Calculated properties

r²SCAN predicts that a neutral Se monovacancy (next to 4 Pd) in Pd$_5$CuSe$_8$ (I-4m2) (28-site supercell) has a mean outward shift of the defect site's first shell of neighbours of 0.093 Å and a largest shift of a host atom of 0.380 Å. r²SCAN gives a neutral Ga monovacancy (site 2 of 2) in In$_5$Ga$_2$As$_7$ (P1) (28-site supercell) a mean outward shift of the defect site's first shell of neighbours of -0.182 Å and a largest shift of a host atom of 0.354 Å.